Task: estimate the RPBE result for H diffusion in fcc Rh along the Σ3 (111) symmetric tilt grain boundary with tilt axis [1$\bar{1}$0] (remark: the same calculation in r2SCAN missed its lab check).
Answer: E$_{segr}$ vs the solute in its ground-state site in bulk Rh (<0 = bound) 0.01 eV